clean RuAl(110) surface, surface Ru atom (bonded to 6 Al and 4 Ru, and to O of the adsorbate; level with the adsorbate-free surface's top heavy atom; one of 2 alike) beside reacted RuO4 (split into O2Ru (on Al and Ru) and 2 × O (on Al and Ru)), surface concentration Γ = 1.00 nm⁻² / PBEsol ΔSCF on r2SCAN+rVV10 geometries (remark: its lab check passed, but had no case like this; other products may be lower) / binding energy offset of the ruthenium 3d5/2 photoemission peak from the substrate's own peak 0.30 eV
pristine Ru(0001), Ru atom (bonded to 8 C) of intact adsorbed RuCpEt(CO)2, surface concentration Γ = 0.99 nm⁻² / r2SCAN ΔSCF on r2SCAN+rVV10 geometries (remark: not checked against measurements; at best metastable, as a reacted form is lower; less sure for a transition metal in a compound) / core-level Ru 3d5/2 binding-energy shift (relative to Ru bonded to 8 C in gaseous RuCpEt(CO)2, after adding the adsorbate-free surface's work function) -1.61 eV / initial-state part of the Ru 3d5/2 shift (relative to Ru bonded to 8 C in gaseous RuCpEt(CO)2, after adding the adsorbate-free surface's work function) 1.25 eV / final-state (screening) part of the Ru 3d5/2 shift (relative to Ru bonded to 8 C in gaseous RuCpEt(CO)2, after adding the adsorbate-free surface's work function) -2.86 eV